{"formula": "amorphous SiO₂ with a methylated surface, used as a model of SiOCH, having 2.8 Si-CH₃ and 1.4 OH per square nanometer", "case": "(2,4-dimethylpentadienyl)(ethylcyclopentadienyl)ruthenium adsorbed on a full inhibitor layer of (dimethylamino)trimethylsilane (bound by SiMe3(NMe2) + H* → SiC3H9* + C2H7N; 0.7 per nm²), 1.45 nm² surface unit cell, gas-phase pressure of 10 Pa", "xc": "transition-state theory on r2SCAN+rVV10", "remark": "not checked against measurements; one patch of a glass that a learned potential made; the slab may have a lower form; with estimated vibrations", "log10 of the equilibrium fractional coverage by the intact molecule, ignoring reactions (250 °C)": -9.1}
{"formula": "polar orthorhombic Hf₀.₅Zr₀.₅O₂ (space group 29) with cation-site Mg at 3.12% and compensating O vacancies on 1.56% of the O sublattice", "case": "(111) film with εxx = εyy = 0% in the film plane, one Zr₁₆Hf₁₅MgO₆₃ SQS supercell, homogeneous reversal via space group Pbcm, O atoms traversing the cation planes", "xc": "r2SCAN+rVV10", "remark": "not checked against measurements", "switching barrier [meV per formula unit]": 146.0, "energy of the reversed state relative to the start, with the dopants left in place [meV per formula unit]": 0.7, "spontaneous polarization (half the charge switched along c) [μC/cm²]": 66.3, "spontaneous polarization (normal to the film) [μC/cm²]": 38.7}
{"formula": "an O vacancy near the interface of amorphous SiO2 on amorphous InGaZnO4 (model 2)", "case": "6.6 Å into the amorphous InGaZnO4 from interface 1, total charge 0, reaction: the O vacancy + H2 → 2 H on its cations", "xc": "HISS", "remark": "one path at one site in one model; not checked against measurements", "forward barrier [eV]": 1.29, "reverse barrier [eV]": 2.20, "reaction energy (final less initial state) [eV]": -0.91}
{"formula": "wurtzite-type GaN with scandium substituted on 50% of the cation sites", "case": "(0001)-oriented film at +3% biaxial strain, single Ga₂₄Sc₂₄N₄₈ special quasirandom structure, lowest unconstrained polarization-switching path found for 48 formula units", "xc": "r2SCAN+rVV10", "remark": "not checked against measurements", "switching barrier [meV per formula unit]": 32.1}
{"formula": "GaN(0001)–Al₂O₃ interface structure", "case": "O atom (bonded to 3 Al at 1.72 to 1.89 Å; 3.7 Å from the defect's centre; 2.9 Å into the amorphous Al2O3 from the interface at the Ga face (0001) of GaN) at an O vacancy (charge 0; 2.7 Å into the amorphous Al2O3 from the interface at the Ga face (0001) of GaN) in a stack", "xc": "PBEsol ΔSCF on HSE06 geometries", "remark": "atoms' shifts narrowly missed their lab check; one small model of the interface; the glass has partly ordered", "core-level O 1s binding-energy shift (relative to the same atom without the defect) [eV]": -0.03, "initial-state part of the O 1s shift (relative to the same atom without the defect) [eV]": 0.00, "final-state (screening) part of the O 1s shift (relative to the same atom without the defect) [eV]": -0.03}
{"formula": "unsupported 5-cation-layer Hf₀.₅Zr₀.₅O₂ (100) slab cleaved from the antipolar Pbca phase", "case": "indexed with a = 10.0 Å, b = 5.2 Å, c = 5.1 Å, alternating Hf/Zr layers, no adsorbates", "xc": "LDA on r2SCAN+rVV10 geometries", "remark": "not checked against measurements", "surface energy (mean of both faces) [J/m2]": 2.18, "energy relative to the bulk monoclinic (P21/c) phase [meV per cation]": 749.7, "energy of the crystal that it was cut from relative to the bulk monoclinic (P21/c) phase [meV per cation]": 26.8, "magnitude of the difference between its faces' vacuum levels [eV]": 0.30}
{"formula": "O-deficient, Gd-doped monoclinic HfO₂ (P21/c), 6.25% of cation sites holding Gd and 1.56% of O sites empty for charge neutrality", "case": "unstressed, disorder represented by a single Hf₃₀Gd₂O₆₃ quasirandom cell", "xc": "r2SCAN+rVV10", "effective coordination number of Gd": 6.8, "mean bond length of Gd [Å]": 2.290, "effective coordination number of Hf": 6.6, "mean bond length of Hf [Å]": 2.123, "effective coordination number of O": 3.4, "mean bond length of O [Å]": 2.130}
{"formula": "the reaction Ru(acac)* → Ru* + acac* on Al-terminated RuAl(100)", "case": "acac: acetylacetonate", "xc": "r2SCAN+rVV10//rev-vdW-DF2", "remark": "this method puts whole depositions too far uphill", "reaction energy (each species adsorbed separately) [eV]": 0.61}